* diamond cubic Si (space group Fd-3m), Mo on Si's site, charge -1, spin 1/2, about D2d symmetry, nucleus: Si with 4 Si at 2.35 to 2.36 Å, 7.71 Å from the atom with the most spin, mean of 4 alike: r2SCAN on HSE06 geometries (remark: the isotropic part lacks core polarization) isotropic ²⁹Si hyperfine coupling a -2.18 MHz, axial ²⁹Si hyperfine coupling b (A∥ = a + 2b) -0.16 MHz
* 4H-SiC, Co at an interstitial site (Co$_\text{i}$), 4H polytype, charge +1, spin 1, about C3v symmetry, nucleus: Si with 4 C at 1.81 to 1.98 Å and 1 Co at 2.12 Å, 2.12 Å from the atom with the most spin, mean of 3 alike: r2SCAN on HSE06 geometries (remark: the isotropic part lacks core polarization) isotropic ²⁹Si hyperfine coupling a 1.83 MHz, axial ²⁹Si hyperfine coupling b (A∥ = a + 2b) 0.89 MHz